Relaxed structures from a DFT study of Ti substituting for Si at the coincidence interface of Si-terminated CoSi2(111) with Si-terminated 3C-SiC(111)

They can include metastable forms and reference structures, such as a clean host or a free molecule. Learned potentials proposed many of the starting structures, and made any amorphous part.

A periodic cell (C52Co36Si123Ti), relaxed in r2SCAN with the first 53 atoms held:
212
Lattice="11.2757 0 0 -5.6379 9.765 0 0 0 22.6216" pbc="T T T"
Co 0.56 2.131 0.224
Co 3.724 2.077 0.18
Co 7.621 2.184 0.18
Co 5.58 5.506 0.18
Co -4.067 8.218 0.224
Co 3.518 9.182 0.224
Co -1.726 5.23 0.847
Co 1.977 5.653 0.847
Co -0.24 8.648 0.847
Si 2.005 0.775 1.145
Si 9.608 1.346 1.145
Si 5.312 7.645 1.145
Si 5.624 1.184 1.162
Si 0.259 4.25 1.183
Si 3.857 4.306 1.162
Si 7.444 4.276 1.162
Si -2.081 7.419 1.183
Si 1.834 7.861 1.183
Si 0.004 0 19.827
Si 6.062 1.487 19.945
Si 0.769 2.977 19.949
Si 3.901 3.776 19.945
Si 6.963 4.503 19.945
Si -3.438 7.615 19.949
Si 2.681 8.939 19.949
Si 2.999 0.852 20.002
Si 9.044 2.169 20.002
Si -1.332 5.279 19.962
Si 1.738 5.97 19.962
Si 4.882 6.745 20.002
Si -0.395 8.283 19.962
C -0.994 3.494 20.524
C 2.13 4.197 20.493
C -3.062 5.826 20.493
C 3.115 7.154 20.524
C -2.11 8.883 20.524
C 0.944 9.508 20.493
C 9.593 0.386 20.564
C 1.181 1.268 20.564
C 4.352 2.074 20.629
C 7.309 2.729 20.629
C 5.264 4.963 20.629
C 0.004 6.51 20.604
C 6.151 8.112 20.564
Si 5.642 3.255 22.177
Si 0.004 0 22.281
Si 2.08 3.745 22.298
Si -3.429 6.095 22.298
Si 1.361 9.69 22.298
Si -1.45 3.329 22.35
Si 3.486 6.842 22.35
Si -2.024 9.36 22.35
Si 0.004 6.51 22.529
Si 0.16 2.137 2.623
Si 3.749 2.141 2.61
Si 7.553 2.172 2.61
Si 5.624 5.451 2.61
Si -3.861 8.56 2.622
Si 3.712 8.83 2.624
Si 1.871 5.365 2.994
Si -1.922 5.463 2.995
Si 0.058 8.7 2.994
Co 1.937 0.968 3.407
Co 5.671 1.124 3.433
Co 9.475 1.189 3.407
Co 3.782 4.295 3.434
Co 7.472 4.344 3.434
Co 5.515 7.607 3.407
Co -0.036 4.298 3.458
Co -1.892 7.649 3.457
Co 1.936 7.58 3.456
Si 5.642 3.254 4.24
Si 0.004 0 4.293
Si 3.792 0.029 4.321
Si 7.592 0.06 4.258
Si 1.9 3.162 4.258
Si 9.359 3.266 4.321
Si 0.003 6.509 4.315
Si 3.772 6.471 4.32
Si 7.433 6.541 4.257
Si 1.872 1.049 5.761
Si 5.634 1.072 5.764
Si 9.437 1.093 5.762
Si 0.013 4.332 5.779
Si 7.537 4.34 5.764
Si 3.755 4.355 5.764
Si -1.887 7.59 5.778
Si 1.884 7.607 5.778
Si 5.617 7.622 5.762
Co 1.881 3.259 6.547
Co 5.643 3.255 6.507
Co -3.748 6.511 6.547
Co 1.882 9.76 6.547
Co 0.005 0 6.643
Co -1.838 3.266 6.595
Co 0.004 6.51 6.57
Co 3.735 6.537 6.595
Co -1.883 9.728 6.595
Si 3.767 2.155 7.233
Si 7.535 2.179 7.233
Si 5.629 5.43 7.233
Si 0.04 2.159 7.42
Si -1.868 5.425 7.365
Si 1.882 5.43 7.364
Si -3.78 8.655 7.42
Si 0.003 8.675 7.365
Si 3.756 8.716 7.42
Si 7.463 0.013 8.833
Si 1.923 3.301 8.833
Si 5.642 3.257 8.779
Si 0.005 6.511 8.817
Si 7.542 6.454 8.833
Si -1.779 3.247 8.862
Si 3.723 6.598 8.862
Si -1.93 9.687 8.862
Ti 0.004 0 9.107
Co 3.778 2.137 9.442
Co 7.542 2.202 9.442
Co 5.606 5.43 9.443
Co -1.793 5.38 9.782
Co 1.883 5.519 9.782
Co -0.075 8.634 9.782
Co 0.184 2.239 9.902
Co -3.784 8.491 9.902
Co 3.614 8.801 9.903
Si 5.68 1.13 10.156
Si 3.782 4.286 10.156
Si 0.084 4.383 10.22
Si 7.464 4.352 10.156
Si -1.877 7.505 10.22
Si 1.806 7.642 10.22
Si 2.078 1.004 10.318
Si 9.373 1.294 10.318
Si 5.475 7.469 10.318
Si 0.769 2.957 12.341
Si -1.358 5.29 12.288
Si 1.742 5.941 12.289
Si -3.455 7.625 12.341
Si -0.372 8.301 12.289
Si 2.699 8.95 12.341
Si 3.013 0.802 12.479
Si 6.066 1.491 12.457
Si 9.081 2.206 12.479
Si 3.901 3.771 12.457
Si 6.958 4.506 12.457
Si 4.831 6.759 12.479
Si 0.004 0.001 12.552
C 0.004 6.511 12.936
C -0.928 3.518 13.019
C 2.128 4.205 13
C -3.055 5.824 13
C 3.062 7.2 13.019
C -2.122 8.814 13.019
C 0.939 9.503 13
C 9.559 0.464 13.101
C 1.265 1.26 13.101
C 4.334 2.024 13.071
C 7.363 2.739 13.07
C 5.229 5.004 13.071
C 6.101 8.044 13.101
Si -0.889 3.52 14.912
Si 2.148 4.249 14.91
Si -3.027 5.785 14.91
Si 0.004 6.511 14.854
Si 3.04 7.233 14.912
Si -2.139 8.779 14.912
Si 0.891 9.498 14.91
Si 9.543 0.479 14.979
Si 1.287 1.266 14.979
Si 4.335 2.013 14.959
Si 7.372 2.746 14.959
Si 5.219 5.009 14.959
Si 6.096 8.022 14.979
C 4.788 0.256 15.549
C 8.667 4.016 15.549
C 0.421 4.766 15.519
C 3.471 5.495 15.549
C -1.716 7.022 15.519
C 1.307 7.744 15.519
C 7.806 0.986 15.564
C -0.456 1.767 15.553
C 2.594 2.517 15.564
C 5.642 3.256 15.569
C 6.526 6.265 15.564
C 4.343 8.484 15.553
C -3.874 9.281 15.552
Si -0.459 1.761 17.432
Si 0.421 4.765 17.424
Si -1.716 7.022 17.424
Si 1.307 7.745 17.424
Si 4.349 8.484 17.432
Si -3.878 9.287 17.432
Si 4.765 0.255 17.452
Si 7.8 0.969 17.455
Si 2.583 2.53 17.455
Si 5.642 3.256 17.451
Si 8.679 3.997 17.452
Si 3.482 5.515 17.452
Si 6.543 6.268 17.455
C 0.004 0 17.976
C 0.827 3.013 18.049
C -3.436 7.547 18.049
C 2.621 8.972 18.049
C 3.025 0.797 18.083
C 6.06 1.5 18.063
C 9.079 2.219 18.083
C 3.912 3.771 18.063
C 6.953 4.496 18.063
C -1.303 5.269 18.059
C 1.732 6 18.059
C 4.821 6.751 18.083
C -0.418 8.263 18.059

A periodic cell (C52Co36Si123Ti), relaxed in r2SCAN with the first 53 atoms held:
212
Lattice="11.2757 0 0 -5.6379 9.765 0 0 0 22.6216" pbc="T T T"
Co 0.56 2.131 0.224
Co 3.724 2.077 0.18
Co 7.621 2.184 0.18
Co 5.58 5.506 0.18
Co -4.067 8.218 0.224
Co 3.518 9.182 0.224
Co -1.726 5.23 0.847
Co 1.977 5.653 0.847
Co -0.24 8.648 0.847
Si 2.005 0.775 1.145
Si 9.608 1.346 1.145
Si 5.312 7.645 1.145
Si 5.624 1.184 1.162
Si 0.259 4.25 1.183
Si 3.857 4.306 1.162
Si 7.444 4.276 1.162
Si -2.081 7.419 1.183
Si 1.834 7.861 1.183
Si 0.004 0 19.827
Si 6.062 1.487 19.945
Si 0.769 2.977 19.949
Si 3.901 3.776 19.945
Si 6.963 4.503 19.945
Si -3.438 7.615 19.949
Si 2.681 8.939 19.949
Si 2.999 0.852 20.002
Si 9.044 2.169 20.002
Si -1.332 5.279 19.962
Si 1.738 5.97 19.962
Si 4.882 6.745 20.002
Si -0.395 8.283 19.962
C -0.994 3.494 20.524
C 2.13 4.197 20.493
C -3.062 5.826 20.493
C 3.115 7.154 20.524
C -2.11 8.883 20.524
C 0.944 9.508 20.493
C 9.593 0.386 20.564
C 1.181 1.268 20.564
C 4.352 2.074 20.629
C 7.309 2.729 20.629
C 5.264 4.963 20.629
C 0.004 6.51 20.604
C 6.151 8.112 20.564
Si 5.642 3.255 22.177
Si 0.004 0 22.281
Si 2.08 3.745 22.298
Si -3.429 6.095 22.298
Si 1.361 9.69 22.298
Si -1.45 3.329 22.35
Si 3.486 6.842 22.35
Si -2.024 9.36 22.35
Si 0.004 6.51 22.529
Si 0.08 2.153 2.633
Si 3.676 2.163 2.61
Si 7.471 2.187 2.609
Si 5.541 5.464 2.605
Si -3.932 8.565 2.627
Si 3.635 8.833 2.632
Si 1.719 5.403 2.994
Si -2.076 5.46 2.979
Si -0.099 8.725 3.004
Co 1.849 0.988 3.408
Co 5.577 1.153 3.436
Co 9.381 1.203 3.405
Co -0.172 4.308 3.438
Co 3.648 4.343 3.405
Co 1.799 7.616 3.444
Co 5.422 7.613 3.398
Co 7.324 4.339 3.453
Co -2.014 7.638 3.501
Si 11.18 0.012 4.237
Si 7.468 0.077 4.248
Si 3.686 0.042 4.312
Si 1.781 3.192 4.252
Si 5.482 3.273 4.28
Si 9.213 3.287 4.309
Si -0.132 6.514 4.32
Si 3.645 6.511 4.3
Si 7.307 6.539 4.263
Si 9.237 1.126 5.748
Si 5.458 7.628 5.743
Si 1.72 1.079 5.771
Si 5.465 1.11 5.771
Si -0.155 4.34 5.776
Si 7.333 4.349 5.77
Si 3.599 4.381 5.757
Si -2.04 7.598 5.807
Si 1.716 7.625 5.772
Co 7.336 0.019 6.537
Co 11.079 0.028 6.546
Co 1.739 3.275 6.541
Co 7.351 6.521 6.55
Co 5.436 3.272 6.564
Co 9.221 3.291 6.57
Co -0.147 6.512 6.576
Co 3.578 6.56 6.575
Co -2.044 9.76 6.586
Si -0.161 2.2 7.312
Si 7.337 2.195 7.264
Si 5.45 5.449 7.269
Si -3.956 8.701 7.298
Si 3.576 2.154 7.357
Si -2.038 5.446 7.367
Si 1.726 5.442 7.382
Si -0.194 8.677 7.387
Si 3.555 8.733 7.379
Si 7.209 0.022 8.814
Si 10.974 0.047 8.846
Si 1.738 3.296 8.85
Si 5.368 3.269 8.844
Si 9.176 3.296 8.829
Si -0.173 6.505 8.835
Si 7.361 6.465 8.831
Si 3.527 6.629 8.84
Si -2.153 9.707 8.882
Co 7.253 2.194 9.49
Co 5.402 5.492 9.492
Co -0.156 2.259 9.601
Co -4.109 8.66 9.568
Co 3.496 2.054 9.675
Co -1.972 5.403 9.743
Co 1.748 5.528 9.791
Co -0.306 8.598 9.817
Co 3.39 8.845 9.806
Si 5.442 1.069 10.201
Si 3.602 4.282 10.228
Si -0.077 4.375 10.215
Si 7.277 4.376 10.175
Si 5.261 7.626 10.226
Si 1.621 7.66 10.21
Si 9.187 1.3 10.258
Si -2.269 7.57 10.278
Ti 1.489 1.037 10.553
Si -1.302 5.263 12.323
Si 1.78 5.953 12.275
Si -0.327 8.304 12.254
Si 2.751 8.959 12.306
Si 3.212 0.836 12.439
Si 0.84 3.038 12.402
Si 6.152 1.499 12.46
Si 9.16 2.176 12.471
Si 3.955 3.788 12.484
Si 7.014 4.495 12.493
Si 4.892 6.76 12.45
Si -3.334 7.556 12.457
Si -5.557 9.7 12.487
C 0.042 6.51 12.932
C 1.38 1.265 12.963
C -0.871 3.498 13.04
C 2.185 4.237 13.039
C 3.115 7.205 12.989
C -2.041 8.832 13.034
C 0.994 9.502 12.99
C 9.636 0.438 13.083
C 4.442 2.06 13.11
C 7.444 2.732 13.081
C 5.283 5.013 13.083
C -2.98 5.773 13.071
C 6.198 7.994 13.101
Si 1.356 1.259 14.906
Si -0.841 3.506 14.928
Si 2.192 4.26 14.931
Si 0.042 6.512 14.854
Si 3.086 7.233 14.892
Si -2.083 8.789 14.919
Si 0.941 9.497 14.899
Si 9.598 0.462 14.952
Si 4.397 2.022 14.98
Si 7.427 2.736 14.969
Si 5.265 5.014 14.971
Si -2.974 5.76 14.956
Si 6.153 8.001 14.972
C -0.391 1.748 15.519
C 2.637 2.514 15.55
C 0.457 4.765 15.527
C -1.674 7.024 15.53
C 1.349 7.742 15.51
C 4.393 8.472 15.541
C -3.828 9.286 15.528
C 4.84 0.26 15.557
C 7.859 0.975 15.561
C 5.696 3.262 15.583
C 8.719 3.997 15.576
C 3.513 5.502 15.555
C 6.574 6.255 15.586
Si -0.422 1.751 17.415
Si 2.606 2.526 17.448
Si 0.444 4.765 17.428
Si -1.69 7.024 17.43
Si 1.333 7.743 17.419
Si 4.377 8.479 17.424
Si -3.852 9.291 17.42
Si 4.796 0.255 17.455
Si 7.831 0.963 17.45
Si 5.672 3.257 17.459
Si 8.708 3.986 17.467
Si 3.507 5.517 17.455
Si 6.571 6.265 17.466
C 0.849 3.01 18.044
C -3.414 7.551 18.048
C 2.646 8.968 18.046
C -5.609 9.761 17.971
C 3.048 0.796 18.08
C 6.087 1.499 18.065
C 9.111 2.209 18.079
C 3.933 3.769 18.061
C 6.98 4.493 18.072
C -1.282 5.269 18.065
C 1.752 5.999 18.06
C 4.843 6.749 18.087
C -0.393 8.263 18.061

A periodic cell (C52Co36Si123Ti), relaxed in r2SCAN with the first 53 atoms held:
212
Lattice="11.2757 0 0 -5.6379 9.765 0 0 0 22.6216" pbc="T T T"
Co 0.56 2.131 0.224
Co 3.724 2.077 0.18
Co 7.621 2.184 0.18
Co 5.58 5.506 0.18
Co -4.067 8.218 0.224
Co 3.518 9.182 0.224
Co -1.726 5.23 0.847
Co 1.977 5.653 0.847
Co -0.24 8.648 0.847
Si 2.005 0.775 1.145
Si 9.608 1.346 1.145
Si 5.312 7.645 1.145
Si 5.624 1.184 1.162
Si 0.259 4.25 1.183
Si 3.857 4.306 1.162
Si 7.444 4.276 1.162
Si -2.081 7.419 1.183
Si 1.834 7.861 1.183
Si 0.004 0 19.827
Si 6.062 1.487 19.945
Si 0.769 2.977 19.949
Si 3.901 3.776 19.945
Si 6.963 4.503 19.945
Si -3.438 7.615 19.949
Si 2.681 8.939 19.949
Si 2.999 0.852 20.002
Si 9.044 2.169 20.002
Si -1.332 5.279 19.962
Si 1.738 5.97 19.962
Si 4.882 6.745 20.002
Si -0.395 8.283 19.962
C -0.994 3.494 20.524
C 2.13 4.197 20.493
C -3.062 5.826 20.493
C 3.115 7.154 20.524
C -2.11 8.883 20.524
C 0.944 9.508 20.493
C 9.593 0.386 20.564
C 1.181 1.268 20.564
C 4.352 2.074 20.629
C 7.309 2.729 20.629
C 5.264 4.963 20.629
C 0.004 6.51 20.604
C 6.151 8.112 20.564
Si 5.642 3.255 22.177
Si 0.004 0 22.281
Si 2.08 3.745 22.298
Si -3.429 6.095 22.298
Si 1.361 9.69 22.298
Si -1.45 3.329 22.35
Si 3.486 6.842 22.35
Si -2.024 9.36 22.35
Si 0.004 6.51 22.529
Si 0.153 2.15 2.622
Si 3.747 2.152 2.613
Si 7.552 2.183 2.606
Si 5.621 5.46 2.611
Si -3.862 8.57 2.624
Si 3.708 8.839 2.624
Si 1.865 5.382 2.995
Si -1.929 5.473 2.992
Si 0.051 8.724 2.993
Co 1.927 0.981 3.404
Co 5.674 1.147 3.43
Co 9.472 1.201 3.405
Co 3.775 4.309 3.436
Co 7.467 4.354 3.433
Co 5.512 7.62 3.411
Co -0.043 4.311 3.45
Co 1.925 7.596 3.458
Co -1.893 7.658 3.451
Si -0.002 0.015 4.287
Si 3.793 0.048 4.297
Si 7.589 0.077 4.253
Si 1.893 3.178 4.257
Si 5.635 3.273 4.256
Si 9.354 3.278 4.315
Si -0.003 6.52 4.311
Si 3.767 6.487 4.318
Si 7.428 6.552 4.254
Si 1.868 1.075 5.761
Si 5.626 1.103 5.762
Si 9.426 1.117 5.752
Si 0.009 4.347 5.768
Si 3.75 4.375 5.771
Si 7.524 4.353 5.762
Si -1.892 7.61 5.775
Si 1.877 7.623 5.771
Si 5.613 7.644 5.765
Co 7.526 0.015 6.542
Co 1.875 3.278 6.549
Co 5.632 3.281 6.527
Co -3.761 6.522 6.539
Co -0.014 0.031 6.64
Co -1.844 3.282 6.591
Co 0.004 6.514 6.566
Co 3.731 6.566 6.595
Co -1.893 9.754 6.564
Si 7.521 2.199 7.228
Si 5.621 5.453 7.241
Si 3.76 2.177 7.277
Si 0.008 8.68 7.331
Si 0.033 2.189 7.42
Si -1.874 5.445 7.364
Si 1.878 5.453 7.363
Si -3.796 8.674 7.388
Si 3.747 8.74 7.407
Si 7.441 0.038 8.826
Si 1.921 3.341 8.834
Si 5.633 3.31 8.801
Si -3.716 6.482 8.821
Si -0.017 6.541 8.825
Si -1.792 3.285 8.857
Si 3.717 6.632 8.852
Ti -1.876 9.745 8.903
Si -0.005 0.048 8.956
Co 7.55 2.221 9.434
Co 3.754 2.223 9.536
Co 5.612 5.515 9.466
Co -1.802 5.397 9.793
Co 1.877 5.561 9.796
Co -3.854 8.566 9.826
Co -0.054 8.632 9.794
Co 0.155 2.241 9.882
Co 3.659 8.876 9.901
Si 5.701 1.186 10.184
Si 0.081 4.394 10.211
Si 3.781 4.383 10.164
Si 7.457 4.375 10.163
Si 1.862 7.686 10.222
Si 1.975 1.056 10.308
Si 9.403 1.317 10.291
Si -1.935 7.517 10.253
Si 5.447 7.574 10.3
Si 0.762 2.938 12.332
Si -1.359 5.289 12.279
Si 1.74 5.932 12.271
Si -0.356 8.29 12.279
Si 2.709 8.954 12.346
Si 3.9 3.76 12.449
Si -3.454 7.603 12.36
Si 3.01 0.793 12.476
Si 6.074 1.491 12.47
Si 9.086 2.202 12.475
Si 6.959 4.495 12.461
Si 4.831 6.751 12.466
Si 5.638 9.747 12.631
C 0.007 6.503 12.932
C -0.926 3.512 13.014
C 2.125 4.192 12.989
C -3.055 5.81 13.011
C 3.064 7.196 13.009
C -2.121 8.808 13.006
C 0.945 9.5 13.002
C 9.557 0.466 13.12
C 1.266 1.247 13.116
C 4.333 2.015 13.069
C 7.368 2.734 13.079
C 5.228 4.996 13.068
C 6.103 8.021 13.117
Si -0.887 3.515 14.91
Si 2.147 4.242 14.902
Si -3.026 5.775 14.916
Si 0.006 6.505 14.85
Si 3.041 7.228 14.906
Si -2.139 8.773 14.908
Si 0.893 9.493 14.912
Si 9.54 0.478 14.995
Si 1.29 1.259 14.994
Si 4.334 2.006 14.959
Si 7.374 2.741 14.963
Si 5.217 5.002 14.957
Si 6.096 8.008 14.994
C 4.787 0.249 15.546
C 0.422 4.76 15.517
C 3.469 5.49 15.544
C -1.715 7.017 15.517
C 1.308 7.739 15.517
C 7.804 0.982 15.571
C -0.455 1.764 15.559
C 2.595 2.512 15.566
C 5.641 3.25 15.569
C 8.671 4.009 15.553
C 6.526 6.254 15.57
C 4.342 8.478 15.556
C -3.873 9.273 15.556
Si -0.459 1.759 17.437
Si 0.422 4.763 17.422
Si 3.481 5.512 17.449
Si -1.715 7.019 17.423
Si 1.307 7.741 17.423
Si 4.348 8.48 17.436
Si -3.876 9.282 17.435
Si 4.765 0.251 17.451
Si 7.798 0.966 17.46
Si 2.583 2.528 17.457
Si 5.641 3.252 17.451
Si 8.68 3.993 17.454
Si 6.543 6.262 17.459
C 0.828 3.011 18.049
C -3.436 7.543 18.049
C 2.621 8.969 18.05
C -5.633 9.762 17.976
C 3.026 0.794 18.082
C 6.059 1.497 18.063
C 9.079 2.216 18.085
C 3.912 3.769 18.062
C 6.954 4.491 18.063
C -1.302 5.267 18.058
C 1.732 5.997 18.058
C 4.821 6.747 18.083
C -0.417 8.26 18.058

A periodic cell (C52Co36Si123Ti), relaxed in r2SCAN with the first 53 atoms held:
212
Lattice="11.2757 0 0 -5.6379 9.765 0 0 0 22.6216" pbc="T T T"
Co 0.56 2.131 0.224
Co 3.724 2.077 0.18
Co 7.621 2.184 0.18
Co 5.58 5.506 0.18
Co -4.067 8.218 0.224
Co 3.518 9.182 0.224
Co -1.726 5.23 0.847
Co 1.977 5.653 0.847
Co -0.24 8.648 0.847
Si 2.005 0.775 1.145
Si 9.608 1.346 1.145
Si 5.312 7.645 1.145
Si 5.624 1.184 1.162
Si 0.259 4.25 1.183
Si 3.857 4.306 1.162
Si 7.444 4.276 1.162
Si -2.081 7.419 1.183
Si 1.834 7.861 1.183
Si 0.004 0 19.827
Si 6.062 1.487 19.945
Si 0.769 2.977 19.949
Si 3.901 3.776 19.945
Si 6.963 4.503 19.945
Si -3.438 7.615 19.949
Si 2.681 8.939 19.949
Si 2.999 0.852 20.002
Si 9.044 2.169 20.002
Si -1.332 5.279 19.962
Si 1.738 5.97 19.962
Si 4.882 6.745 20.002
Si -0.395 8.283 19.962
C -0.994 3.494 20.524
C 2.13 4.197 20.493
C -3.062 5.826 20.493
C 3.115 7.154 20.524
C -2.11 8.883 20.524
C 0.944 9.508 20.493
C 9.593 0.386 20.564
C 1.181 1.268 20.564
C 4.352 2.074 20.629
C 7.309 2.729 20.629
C 5.264 4.963 20.629
C 0.004 6.51 20.604
C 6.151 8.112 20.564
Si 5.642 3.255 22.177
Si 0.004 0 22.281
Si 2.08 3.745 22.298
Si -3.429 6.095 22.298
Si 1.361 9.69 22.298
Si -1.45 3.329 22.35
Si 3.486 6.842 22.35
Si -2.024 9.36 22.35
Si 0.004 6.51 22.529
Si 0.148 2.123 2.621
Si 3.734 2.125 2.61
Si 7.537 2.157 2.612
Si 5.606 5.436 2.61
Si -3.876 8.541 2.618
Si 3.698 8.813 2.625
Si 1.843 5.336 2.992
Si -1.958 5.429 2.992
Si 0.032 8.667 2.997
Co 1.92 0.944 3.401
Co 5.651 1.094 3.429
Co 9.461 1.171 3.41
Co 3.76 4.276 3.43
Co 7.436 4.32 3.441
Co 1.917 7.553 3.446
Co 5.494 7.589 3.406
Co -0.068 4.278 3.456
Co -1.916 7.614 3.459
Si 7.571 0.033 4.249
Si 5.611 3.223 4.249
Si 1.877 3.136 4.251
Si 9.324 3.246 4.321
Si 3.751 6.443 4.315
Si -0.021 6.481 4.314
Si 7.405 6.516 4.253
Si 5.623 9.741 4.286
Si -1.87 9.763 4.313
Si 1.845 1.01 5.754
Si 5.598 1.043 5.765
Si 9.405 1.061 5.758
Si -0.023 4.303 5.779
Si 3.709 4.312 5.769
Si 7.489 4.307 5.766
Si -1.917 7.556 5.772
Si 1.855 7.57 5.771
Si 5.583 7.584 5.756
Co 1.829 3.201 6.541
Co 5.597 3.217 6.517
Co 7.491 6.483 6.544
Co 1.857 9.727 6.537
Co 9.385 3.231 6.593
Co -0.027 6.486 6.57
Co 3.707 6.503 6.588
Co -1.916 9.69 6.585
Co 5.606 9.717 6.64
Si 7.486 2.143 7.219
Si 5.592 5.388 7.232
Si 3.734 2.111 7.273
Si -0.032 2.113 7.375
Si -1.897 5.391 7.361
Si 1.847 5.387 7.371
Si -3.806 8.623 7.408
Si -0.026 8.646 7.358
Si 3.719 8.669 7.406
Si 5.582 3.218 8.797
Si 7.52 6.415 8.82
Si -0.018 6.486 8.826
Si -1.952 9.648 8.845
Si 1.793 9.743 8.813
Si -1.813 3.218 8.868
Ti 1.863 3.17 8.928
Si 3.685 6.545 8.858
Si 5.604 9.719 8.948
Co 7.517 2.166 9.431
Co 5.591 5.415 9.441
Co 3.759 2.04 9.539
Co -1.837 5.368 9.764
Co 1.847 5.488 9.782
Co -0.097 8.618 9.796
Co -3.86 8.476 9.861
Co 3.628 8.796 9.854
Co 0.098 2.101 9.959
Si 5.707 1.098 10.188
Si 0 4.346 10.226
Si 3.797 4.271 10.2
Si 7.436 4.319 10.153
Si -1.931 7.501 10.207
Si 1.809 7.63 10.214
Si 1.994 0.888 10.326
Si 9.315 1.225 10.306
Si 5.432 7.479 10.275
Si -1.346 5.3 12.288
Si 1.751 5.962 12.283
Si -3.453 7.64 12.34
Si -0.361 8.308 12.274
Si 2.722 8.969 12.346
Si 0.794 2.959 12.361
Si 3.04 0.814 12.478
Si 6.088 1.504 12.471
Si 9.094 2.207 12.471
Si 3.931 3.793 12.476
Si 6.967 4.513 12.459
Si 4.844 6.78 12.469
Si 0.023 0.058 12.562
C 0.012 6.521 12.931
C -0.912 3.524 13.012
C 2.143 4.221 12.996
C -3.045 5.835 12.993
C 3.076 7.216 13.015
C -2.111 8.824 13.011
C 0.955 9.51 13
C 9.57 0.483 13.119
C 1.306 1.287 13.128
C 4.355 2.038 13.079
C 7.38 2.752 13.077
C 5.249 5.029 13.085
C 6.108 8.075 13.088
Si -0.876 3.527 14.913
Si 2.16 4.262 14.911
Si -3.018 5.795 14.907
Si 0.012 6.52 14.852
Si 3.051 7.245 14.909
Si -2.13 8.789 14.908
Si 0.902 9.506 14.91
Si 9.551 0.49 14.987
Si 1.309 1.282 14.996
Si 4.348 2.024 14.965
Si 7.384 2.755 14.963
Si 5.232 5.025 14.965
Si 6.104 8.039 14.973
C 4.797 0.263 15.548
C 8.679 4.026 15.547
C 0.43 4.775 15.518
C 3.481 5.508 15.549
C -1.708 7.031 15.517
C 1.316 7.752 15.518
C 7.813 0.995 15.57
C -0.443 1.776 15.556
C 2.61 2.533 15.574
C 5.654 3.267 15.573
C 6.537 6.28 15.564
C 4.352 8.494 15.554
C -3.864 9.291 15.554
Si -0.453 1.767 17.435
Si 0.427 4.771 17.424
Si -1.711 7.027 17.423
Si 1.312 7.749 17.423
Si 4.355 8.489 17.433
Si -3.871 9.292 17.433
Si 4.771 0.26 17.452
Si 7.804 0.974 17.457
Si 2.591 2.539 17.461
Si 5.649 3.262 17.453
Si 8.685 4.003 17.452
Si 3.487 5.522 17.453
Si 6.55 6.276 17.455
C 0.009 0.005 17.976
C 0.832 3.019 18.05
C -3.43 7.552 18.05
C 2.626 8.976 18.049
C 3.03 0.802 18.083
C 6.064 1.504 18.064
C 9.084 2.224 18.083
C 3.919 3.779 18.065
C 6.959 4.502 18.062
C -1.298 5.274 18.059
C 1.737 6.004 18.059
C 4.826 6.756 18.083
C -0.413 8.267 18.059
